Calculated properties

We ran TASK on r2SCAN geometries on SnO2 (P42/mnm) with V on 4.17% of the Sn sites (1.1×10²¹ cm⁻³) (periodic array of neutral dopants, at the undoped r2SCAN lattice, no spin-orbit coupling) (remark: not checked against measurements) and found that its theoretical mean energy of the second-lowest spin-majority V d level within the gap, measured from the valence-band maximum is 2.38 eV, its theoretical bottom of the second-lowest majority-spin V d level in the gap (above the valence band edge) is 2.30 eV, its theoretical top of the second-lowest majority-spin V d level in the gap (above the valence band edge) is 2.45 eV, its second-lowest majority-spin V-d gap level occupancy is 0.0 % and its share on V of the second-lowest majority-spin V d level in the gap is 83 %.